Crystal, Space group, System, Theory, Remark, Result
CrPd4Pt3, Immm, -, r²SCAN + SOC, -, "orbital moments (spins along [0.22 1 0], Cr) 0.077 μB"
Ba3B2N4, P212121, -, r²SCAN, -, "rms displacement at 298 K (N, a) 0.125 Å; rms displacement at 298 K (N, b) 0.110 Å; rms displacement at 298 K (N, c) 0.132 Å"
SrCuAuGe2, I-4m2, 197Au Mössbauer spectroscopy, r²SCAN, -, quadrupole splitting (Au) -0.11 mm/s; field gradient Vzz (Au) -1.08 ×10²¹ V/m²; field gradient's asymmetry (Au) 0.00
ScTiCo2, P4/mmm, -, r²SCAN + SOC, -, "orbital moments (spins along c, Sc) -0.009 μB; orbital moments (spins along c, Ti) -0.016 μB; orbital moments (spins along a, Sc) -0.008 μB; orbital moments (spins along a, Ti) -0.017 μB"
FeCoNiIr, Pmmm, -, r²SCAN + SOC, -, "orbital moments (spins along a, Fe) 0.091 μB; orbital moments (spins along a, Ni) 0.030 μB; orbital moments (spins along a, Ir) 0.083 μB; orbital moments (spins along c, Fe) 0.071 μB"
BaMgSnSb2, Cmc21, p-type transport, HSE06 + SOC, -, highest power factor over relaxation time (300 K) 0.14 ×10¹⁰ W/(m K² s)
Ca2BN2H, Pnma, holes, r²SCAN + SOC, -, highest power factor over relaxation time (300 K) 12 ×10¹⁰ W/(m K² s)
Sc5Si3, I4/mcm, -, r²SCAN, -, hydrostatic bulk modulus 81.4 GPa
Ba2LaTaO6, C2/m, "Gd on La's site, in the growth that favours it most", r²SCAN with HSE06 band edges, further charges may be stable, formation energy with Fermi level at valence band top (charge 0) 0.15 eV
LaMg2Au4Zn, R-3m, -, r²SCAN, -, field gradient Vzz (La) -0.48 ×10²¹ V/m²; quadrupole coupling size (La) 2.41 MHz
Sc3Ir5B2, P4/mbm, -, r²SCAN, -, field gradient's asymmetry (B) 0.24; highest NQR line (B) 0.123 MHz
Bi3ScO6, R-3, -, r²SCAN, -, hole polaron mass 3.2 m_e
GeBi2Te4 on In2Se3-tet, -, -, r²SCAN+rVV10 with HSE06 band edges, -, electron barrier from the lower sheet into the upper -0.785 eV
Ba4SrTe5, R-3m, mobile electrons, HSE06 + SOC, -, highest power factor over relaxation time (300 K) 9.7 ×10¹⁰ W/(m K² s); highest power factor over relaxation time (600 K) 23 ×10¹⁰ W/(m K² s); highest power factor over relaxation time (900 K) 40 ×10¹⁰ W/(m K² s)
IrTeSe4, C2/m, -, r²SCAN+rVV10, -, field gradient Vzz (Ir) 9.16 ×10²¹ V/m²; field gradient's asymmetry (Ir) 0.82; quadrupole coupling size (Ir) 181 MHz; highest NQR line (Ir) 99.9 MHz
Ag4AuZn2, Pbam, -, r²SCAN, -, field gradient Vzz (Au) 10.5 ×10²¹ V/m²; field gradient's asymmetry (Au) 0.11; quadrupole coupling size (Au) 139 MHz; highest NQR line (Au) 69.7 MHz
ZnGa2SeS3, P1, -, r²SCAN, -, rms displacement along one axis at 298 K (Zn) 0.107 Å; rms displacement along one axis at 298 K (Ga) 0.095 Å; rms displacement along one axis at 298 K (Se) 0.094 Å; rms displacement along one axis at 298 K (S) 0.096 Å
NiIrPt, P4/nmm, -, r²SCAN, -, quadrupole coupling size (Ir) 56.5 MHz; highest NQR line (Ir) 28.3 MHz; field gradient Vzz (Pt) 3.55 ×10²¹ V/m²; field gradient's asymmetry (Pt) 0.00
AuIn, Cmcm, -, r²SCAN, -, field gradient Vzz (Au) 14.7 ×10²¹ V/m²; field gradient's asymmetry (Au) 0.04; quadrupole coupling size (Au) 195 MHz; highest NQR line (Au) 97.3 MHz
Pt(SO4)2, C2/m, at 600 K, r²SCAN+rVV10, -, four phonon percent of heat carrying phonons scattering 13; tunnelling percent of conductivity 8
AuPI3, P-1, -, r²SCAN+rVV10, -, field gradient Vzz (Au) 19.4 ×10²¹ V/m²; field gradient's asymmetry (Au) 0.44; quadrupole coupling size (Au) 256 MHz; highest NQR line (Au) 132 MHz
Zn4MnS5, P3m1, -, r²SCAN, -, rms displacement along one axis at 298 K (Zn) 0.104 Å; rms displacement along one axis at 298 K (Mn) 0.113 Å; rms displacement along one axis at 298 K (S) 0.095 Å
Hg3In2Se5S, R3, -, r²SCAN+rVV10, -, field gradient Vzz (Hg) -18.3 ×10²¹ V/m²; field gradient's asymmetry (Hg) 0.41; quadrupole coupling size (Hg) 171 MHz; highest NQR line (Hg) 87.8 MHz
Cs3Ce3SnS8, R-3m, -, r²SCAN+rVV10, -, mean Bader basin volume (Cs) 37.4 Å³; mean Bader basin volume (Ce) 20.2 Å³; mean Bader basin volume (Sn) 17.2 Å³; mean Bader basin volume (S) 33.5 Å³
NdAuGe, P63mc, -, r²SCAN, -, field gradient Vzz (Au) 36.8 ×10²¹ V/m²; field gradient's asymmetry (Au) 0.00; quadrupole coupling size (Au) 487 MHz; highest NQR line (Au) 243 MHz
Ni2PtUO8, Cmmm, -, r²SCAN, -, spin wave stiffness 369 meV Å²; exchange stiffness 4.4 pJ/m
RbTl2HgBr5, I4/mcm, -, r²SCAN+rVV10, -, field gradient Vzz (Hg) -6.70 ×10²¹ V/m²; field gradient's asymmetry (Hg) 0.00; quadrupole coupling size (Hg) 62.7 MHz; highest NQR line (Hg) 31.4 MHz
La2Zr2O7, Fd-3m, "Hf on La's site, in the growth that favours it most", r²SCAN with HSE06 band edges, further charges may be stable, formation energy with Fermi level in mid gap -0.46 eV
Sr2AuGe, P21/m, -, r²SCAN, -, field gradient Vzz (Au) 41.5 ×10²¹ V/m²; field gradient's asymmetry (Au) 0.77; quadrupole coupling size (Au) 549 MHz; highest NQR line (Au) 301 MHz
CoAuS2, R-3m, -, HSE06 + SOC, -, undoped Seebeck coefficient (600 K) -166 μV/K
ZnAu2F8, P21/c, gold on the zinc site (Au_Zn), r²SCAN with HSE06 band edges, -, transition level below conduction band (0/-1) 0.60 eV
ScP3O9, Cc, -, r²SCAN, -, "rms displacement at 298 K (O, a) 0.108 Å; rms displacement at 298 K (O, b) 0.115 Å; rms displacement at 298 K (O, c) 0.112 Å"